DFT results

When the reaction O-H* + CoCp2 → O-Co(C5H5)* + CpH (CoCp2 = bis(cyclopentadienyl)cobalt) at a full inhibitor layer of acetic acid (bound by AcOH + OH* → C2H3O2* + H2O; 3.4 per nm²), less one molecule per cell, on amorphous SiO2 film surface with an areal OH density of 4.1/nm² (A = 1.45 nm², P = 10 Pa) is calculated with transition-state theory on optB88-vdW//r²SCAN+rVV10 (remark: not checked against measurements; one patch of a glass that a learned potential made; the slab has a lower form; with estimated vibrations), the activation energy for reaction out of the adsorbed state from the Arrhenius equation at 250 °C is 1.43 eV, the base-10 logarithm of the unimolecular rate constant from the adsorbed state in s⁻¹ at 250 °C is -2.5, the decadic logarithm of the reverse reaction rate constant, k in s⁻¹, at 250 °C is 4.6 and the log10 of the reaction probability at 250 °C is -11.7.
We ran DD-r²SCAN + one-dimensional multiphonon theory with HSE06 coupling on Tc on Ga's site in InGaZnO4 (P2/m) (with its cations ordered, net spin 2 μB at charge +2 and 3 μB at charge +1) (remark: such values missed their lab check badly, and real capture can be far faster) and found that its hole trapping cross-section at 300 K, direct multiphonon mechanism, trap charge +1 before capture is 9.8e-22 cm².
We ran r²SCAN+rVV10 on an inhibitor layer of tris(dimethylamino)(methyl)silane (bound by SiMe(NMe2)3 → SiC7H20N3* + ½ H2) on bare (111) face of copper (grafting density 0.7 molecules/nm², 1.48 nm² simulation cell) (remark: this layer may not form) and found that its surface coverage θ from the molecules' van der Waals radii is 0.35, its D_max of the openings in the layer is 6.7 Å and its average height of each molecule's highest atom above the surface is 6.7 Å.
We ran PBE0-D3(BJ)//ωB97X-D3(BJ) on the gas-phase electron-impact dissociative ionization e + Ti(SiCl3)Cl3 → TiCl3⁺ + SiCl3 + 2e (remark: not checked against measurements) and found that its thermochemical threshold E_th(0 K) is 10.66 eV.
When the reaction Hf(NO3)4 → HfN4O12* (with its ring open) at a full inhibitor layer of aniline (bound by aniline → C6H6N* + ½ H2; 1.9 per nm²) on bare Ru(0001) (1.57 nm² cell) is calculated with rev-vdW-DF2//r²SCAN+rVV10 (remark: not checked against measurements; from a constrained structure, not a true saddle), the TS energy relative to separated reactants is -2.99 eV and the barrier height measured from the adsorbed state is -0.02 eV.
We ran RPBE on substitutional Re on the Al sublattice paired with a single Al vacancy in Re2Al intermetallic (#139) (remark: the same calculation in r2SCAN missed its lab check on diffusion in compounds) and found that its effective formation energy at 300 °C and exact stoichiometry is 3.73 eV.
We ran r2SCAN meta-GGA on F trapped at a vacancy of Ta in TaN (P-62m) (the lowest of the inequivalent Ta sites, F next to 3 Ta and 6 N) (remark: not checked against measurements) and found that its interstitial F–vacancy binding energy without zero-point correction (positive = attractive) is 1.90 eV and its interstitial F–vacancy binding energy including zero-point energy (positive = attractive) is 1.91 eV.
When the hop of a host Ni atom into an adjacent Ni vacancy in Ni5Al3 intermetallic (#65) (2.47 Å hop from Ni 2a to Ni 4e, jump vector (0.25, 0.25, 0) in fractional coordinates, a < b) is calculated with RPBE + a wind-force scattering model (remark: the same calculation in r2SCAN missed its lab check; its sign is often wrong in transition metals), the electron-wind parameter K = ρZ_wind for I ∥ jump vector, counted negative when the wind drives the atom along the electron flow is -213 uOhm cm.
When the elementary step Ti(NH3)F3* → TiF3* + NH3* on TiN(100) with mixed N/Ti termination is calculated with rev-vdW-DF2 (remark: this method missed its lab check), the E_TS − E_IS, with the adsorbed reactant as initial state is 0.87 eV.
We ran scalar-relativistic MP2 on an isolated neutral Pt–Au atom pair (zero of energy at infinitely separated atoms, lowest electronic state obtained) (remark: not checked against measurements) and found that its interaction energy ΔE_int at 0.45 Å is 8066.5 eV, its interaction energy ΔE_int at 1 Å is 345.7 eV and its interaction energy ΔE_int at 1.1 Å is 218.0 eV.
We ran HSE06-D3//r²SCAN+rVV10 on tBuCOOH adsorbed on hydroxylated monoclinic HfO2(-111), with 2.3 terminal OH and 2.3 bridging OH per nm² (molecularly adsorbed at 0.76 per nm²) (remark: not checked against measurements; at best metastable, as a reacted form is lower in r2SCAN+rVV10) and found that its adsorption energy, defined as E(adsorbate/surface) − E(surface) − E(free adsorbate) is -1.75 eV.
We ran r2SCAN meta-GGA on an isolated [0001] nanowire with a diameter of 0.59 nm, made of MoP (molybdenum phosphide) (#187) (6 atoms per unit cell, composition Mo3P3) (remark: this method missed its lab check on elements' work functions) and found that its Φ is 4.15 eV.
We ran ωB97M-V//ωB97X-D3(BJ) on the gas-phase dissociation AuMe3(PMe3)⁺ → AuMe3 + PMe3⁺ (remark: not checked against measurements) and found that its fragmentation energy at 0 K is 2.12 eV.
We ran scalar-relativistic r²SCAN on an isolated neutral P–Ba atom pair (lowest-energy electronic solution found) and found that its HOMO eigenvalue at an interatomic distance of 1.2 Å is -2.07 eV, its HOMO eigenvalue at an interatomic distance of 1.3 Å is -1.69 eV, its HOMO eigenvalue at an interatomic distance of 1.4 Å is -2.54 eV, its HOMO eigenvalue at an interatomic distance of 1.5 Å is -2.53 eV, its HOMO eigenvalue at an interatomic distance of 1.6 Å is -2.48 eV and its HOMO eigenvalue at an interatomic distance of 1.8 Å is -2.66 eV.
We ran harmonic transition-state theory on optB88-vdW//rev-vdW-DF2 on the elementary step CH3CH(O)CH2NCH2* → CH3CH(O)CH2NCH* + H* on the Ni-terminated (100) surface of δ-Ni2Si (axes b < a < c) (remark: the same calculation in rev-vdW-DF2 missed its lab check on barriers) and found that its 200 °C forward rate constant, log10(k/s⁻¹) is 7.8, its 300 °C forward rate constant, log10(k/s⁻¹) is 8.6, its 400 °C forward rate constant, log10(k/s⁻¹) is 9.2 and its base-10 logarithm of the per-site reverse rate constant in s⁻¹ at 300 °C and unit coverages is 9.4.
We ran DFT-LDA on Be-alloyed rock-salt MgO containing 1 Be in place of Mg per 16 formula units ((001) film, 0% epitaxial strain, R3m structure, pseudocubic cell with a ≤ b) (remark: not checked against measurements; includes local shifts around the defects) and found that its average Mg polar off-centering along a is 0.016 Å, its b component of the average Mg polar displacement is 0.016 Å, its polar displacement parallel to c averaged over magnesium sites is 0.016 Å and its polarization P from ionic displacements and formal charges is 10.5 μC cm⁻².